When an O atom (bonded to 4 In at 2.11 to 2.23 Å) in amorphous InGaZnO_x (In/Ga/Zn molar ratio 10/1/1) (pristine structure from quench run 3) is calculated with HSE06 on r2SCAN geometries (remark: such values missed their lab check; a learned potential made the glass), the ¹⁷O quadrupolar coupling constant C_Q is -1.90 MHz. When an In atom (with a share of the trapped electrons; neighbours O at 2.04, 2.10, 2.29 and 2.37 Å; nearest metal Ga at 2.59 Å; 1.54 Å from the defect) at an O vacancy (charge 0; the missing O was bonded to 3 In and 1 Ga; nearest metals In at 1.5 Å, Ga at 1.8 Å, In at 2.6 Å, In at 2.7 Å and Ga at 3.2 Å) in low-density amorphous InGaZnO4 (5.53 g/cm³) is calculated with LAK on r2SCAN geometries (remark: such values missed their lab check, which had only other elements; a learned potential made the glass; includes a lasting rearrangement of the glass), the ¹¹⁵In C_Q is 223 MHz and the EFG asymmetry parameter η is 0.81. We ran RPBE-D3//r2SCAN+rVV10 on H2S on dehydrated amorphous SiO2 with strained, exposed Si and 1.4 free OH/nm² (undissociated, 0.69 molecules/nm²) (remark: the same calculation in r2SCAN+rVV10 missed its lab check; one small patch, and a learned potential made the glass; the surface is metastable, as it has a lower form) and found that its E_slab+ads − E_slab − E_ads,free is -0.42 eV. We ran PBEsol on rescaled r2SCAN geometries on a freestanding 3.08 nm (100) film of elemental silver (Ag) [Fm-3m, #225] (15-atomic-layer film with current flowing along [011] at 300 K) (remark: not checked against measurements) and found that its ballistic Landauer conductance per width is 35.5 G₀/nm, its area-specific ballistic conductance G_bal/A is 0.905 ×10¹⁵ S/m², its ballistic conductance per unit area relative to bulk is 0.978 and its conductivity ratio σ/σ_bulk assuming equal, constant relaxation times is 0.940.